First-principles data

With HSE06 ΔSCF on r2SCAN geometries, we obtain for a sulfur–zirconium defect pair (SO–ZrHf) in monoclinic HfO2 (charge 0, on the O site with 3 Hf at 2.04 to 2.14 Å, atom: S with 4 Hf at 2.37 to 3.18 Å, 1 Zr at 2.55 Å and 8 O at 2.68 to 3.00 Å, part of the defect) (remark: such values missed their lab check, which had only other elements) a core-level S 2p binding-energy shift (relative to S on O's site at charge 0) of 0.00 eV.
Calculations on a sulfur–carbon defect pair (S_C–C_i) in diamond (C) (charge +2, atom: S with 5 C at 1.67 to 1.76 Å, part of the defect) with HSE06 ΔSCF on r2SCAN geometries (remark: such values missed their lab check, which had only other elements; one k-point can split like atoms by about 0.3 eV) yield a core-level S 2p binding-energy shift (relative to S on C's site at charge +2) of -0.98 eV.